First-principles data

## hafnium silicate in I4_1/amd
GGA-PBE results
calculated lowest direct band-gap energy E_dir: 5.649 eV

## α-beryllium chloride, -2% biaxial strain in the (100) plane
GW (G0W0@PBE) results
calculated band gap: 9.26 eV

## corundum-type indium oxide in R-3c
SevenNet-0 (machine-learned potential) results
E − E(Pbcn): -20.41 meV/atom

## CO8Si2Sn in P3m1
PBE0@PBE results
calculated band gap: 5.47 eV

## α-gallium nitride
GGA-PBEsol results
static dielectric constant ε_0: 10.4
expt.: static permittivity 8.9 (wurtzite)

## GePdTi in P-62m
GGA-PBEsol results
remark: doubtful: it includes the strain energy of another functional's geometry
ΔH_f: -0.74 eV per atom

## BST50 in Cm, +4.5% biaxial strain in the (001) plane, other dimensions held
PBE0 results
calculated band gap: 4.69 eV
expt.: Ba0.5Sr0.5TiO3 (alloy, Pm-3m): optical gap 3.2 eV (film, spin-coated at 8000 rpm on Si(100), annealed 850 C, reflectance Tauc plot)

## HfN5Ti2Zr2 in R-3m, -2.4% biaxial strain in the (0001) plane, other dimensions held
SevenNet-l3i5 (machine-learned potential) results
strain energy: 23.11 meV/atom
mean in-plane normal stress in the tension-positive convention: -14.55 GPa

## orthorhombic perovskite strontium zirconate in Pnma, -2% uniaxial strain along [010]
PBE0@PBE results
calculated lowest direct band-gap energy E_dir: 6.447 eV

## BiFe2P in P-6m2
CHGNet 0.3.0 (machine-learned potential) results
average volume per atom: 16.2 Å³ per atom

## Ag2CO3 in C2/m, on the lattice of Na2CO3
GGA-PBEsol results
m_e*: 0.47 m_0

## HfSe2Te2Ti, nanosheet, +1.2% uniaxial strain in its plane, at right angles to a shortest lattice vector
GGA-PBE results
work function: 4.95 eV

## CoMnPd in P3m1
MACE-MPA-0 (machine-learned potential) results
remark: without LO-TO splitting
top zone-centre optical mode: 220 1/cm

## Sn2SeO3 in R-3m
r²SCAN results
elastic tensor component C33: 172.6 GPa
elastic tensor component C44: 50.70 GPa
polycrystalline Poisson's ratio ν (Hill average): 0.262
isotropic aggregate V_P: 5.001 km/s
polycrystalline transverse sound velocity: 2.841 km/s
Θ_D (elastic): 365.0 K

## Ge2SSe3Sn2 in Pm, -1.2% uniaxial strain along [100]
rev-vdW-DF2 results
strain energy: 0.299 meV/atom
σ_uniaxial (tensile > 0): -0.283 GPa

## CrVO3 in R32
PBE0 results
maximum site-projected spin moment: 2.840 Bohr magnetons